Computed values

- O dangling bond (backbond to one Si) near the SiO2-on-Si(110) interface, 5.7 Å into the amorphous SiO2 from interface 1, total charge 0, reaction: O-H + H′2 → O-H′ + HH′: RPBE (remark: one path at one site in one model; the same calculation in HSE06 missed its lab check) forward activation energy 2.66 eV, barrier height for the reverse reaction 2.66 eV, reaction energy 0.00 eV